the gas-phase oxidative addition Rh(C2H4)2(acac) + PH3 → RhH(C2H4)2(acac)(PH2), acac: acetylacetonate; ωB97X-D3(BJ); d(P–H) of the broken bond in the product 2.67 Å; Mayer bond order of the broken P-H bond in the product 0.03; length of the newly formed Rh–P bond in the product 2.30 Å; Mayer bond order between the newly bonded Rh and P atoms in the product 1.06; length of the newly formed Rh–H bond in the product 1.55 Å; Mayer bond order between the newly bonded Rh and H atoms in the product 0.74
reactant complex of the gas-phase oxidative addition Ru(chd)(CO)2 + PH3 → RuH(PH2)(chd)(CO)2, singlet; chd: 1,3-cyclohexadiene; ωB97X-D3(BJ); phosphorus–hydrogen distance for the bond that the reaction cleaves 1.41 Å; Mayer bond order of the reaction's scissile P–H bond 0.93; separation of the ruthenium and phosphorus atoms between which the reaction forms a bond 2.26 Å; Mayer bond order (MBO) of the Ru–P bond created during the reaction 0.85; separation of the ruthenium and hydrogen atoms between which the reaction forms a bond 3.18 Å; Mayer bond order (MBO) of the Ru–H bond created during the reaction 0.00